Simulation summary

| formula | space group | method | result |
|---|---|---|---|
| trigonal potassium nickel ruthenium chloride KNiRuCl6 | P312 | r2SCAN+U+rVV10 | E_f -1.16 eV/atom |
| monoclinic HgC2NH8Br3 | P2_1/m | r2SCAN+rVV10 | n-type DOS effective mass 1.0 m_0; effective density of states in the conduction band at 300 K 2.5e+19 per cm³; energy offset of the second conduction band from the first 0.15 eV; m_h 13 m_0; density of states effective mass of holes 15 m_0; effective DOS N_v (T = 300 K) 1.4e+21 per cm³ |
| RhRu2O6 | P321 | r2SCAN meta-GGA | d_NN(Ru–O) 1.94 Å; d_NN(Rh–O) 1.97 Å |
| tetragonal BaMg2Ag2 intermetallic | I4/mmm | r2SCAN meta-GGA | average Ba Bader charge 1.22 e; average Mg Bader charge 1.23 e; average Ag Bader charge -1.85 e |
| Fe14O15 | P-1 | r2SCAN+U | C45 -0.6 GPa; C46 -1.8 GPa; C56 -0.9 GPa |
| Mg3WN3 | Cmcm | r2SCAN meta-GGA | compression modulus 146 GPa |
| orthorhombic Ti2PdAu2 intermetallic | Cmcm | r2SCAN meta-GGA | compression modulus 158 GPa |
| orthorhombic Cl2Li5S4Sb | Amm2 | r2SCAN meta-GGA | m_e* along a 0.62 m_0; m_e*[010] 1.9 m_0; c-axis electron effective mass 17 m_0 |
| CaTa2O6 | P-31m | r2SCAN meta-GGA | d_NN(Ta–O) 1.99 Å; d_NN(Ca–O) 2.40 Å |
| tetragonal CoRh4Zn2Sn intermetallic | P4/mmm | r2SCAN meta-GGA | Co 3d electron count per atom (filled states) 7.5; cobalt 3d band centre (filled states only, Fermi level at zero) -2.99 eV; Rh 4d electron count per atom (filled states) 8.6; rhodium 4d band centre (filled states only, Fermi level at zero) -2.50 eV; Zn 3d electron count per atom (filled states) 10; zinc 3d band centre (filled states only, Fermi level at zero) -7.16 eV |
| YRuRhSn | F-43m | r2SCAN meta-GGA | real permittivity ε′ at 633 nm 2.4; imaginary permittivity ε″ at 633 nm 16 |
| monoclinic C16H14Br2N2 | P2_1/c | r2SCAN+rVV10 | C 2p electron count per atom (filled states) 2.8; centroid of the occupied C 2p PDOS (E_VBM = 0) -4.78 eV; H 1s electron count per atom (filled states) 0.7; centroid of the occupied H 1s PDOS (E_VBM = 0) -5.53 eV; N 2p electron count per atom (filled states) 3.6; centroid of the occupied N 2p PDOS (E_VBM = 0) -2.86 eV |